{"compound": "4H-SiC", "system": "Cu-for-Si substitution, 4H crystal, hexagonal (h) silicon lattice site, Q = 0, electron spin 3/2, roughly C3v defect geometry", "method": "r²SCAN on HSE06 geometries", "spin population summed over all C atoms [electrons]": 2.14, "spin population summed over all Cu atoms [electrons]": 0.70, "spin population summed over all Si atoms [electrons]": 0.17}